1. 4H-SiC (P63mc), Mg on Si's site next to interstitial C, 4H polytype, charge -2, on the Si site with 4 C at 1.88 to 1.89 Å and the C site with 4 Si at 1.88 to 1.90 Å: DFT (r2SCAN) (remark: such values missed their lab check) C 1s binding energy shift relative to defect-free bulk in the initial-state approximation (single atom 1.1 Å from the defect centre) -1.13 eV, C 1s binding energy shift relative to defect-free bulk in the initial-state approximation (single atom 1.4 Å from the defect centre) -1.09 eV, C 1s binding energy shift relative to defect-free bulk in the initial-state approximation (single atom 2.3 Å from the defect centre) -1.82 eV, C 1s binding energy shift relative to defect-free bulk in the initial-state approximation (single atom 2.6 Å from the defect centre) -1.74 eV, C 1s binding energy shift relative to defect-free bulk in the initial-state approximation (single atom 2.7 Å from the defect centre) -1.86 eV, C 1s binding energy shift relative to defect-free bulk in the initial-state approximation (single atom 3.1 Å from the defect centre) -0.96 eV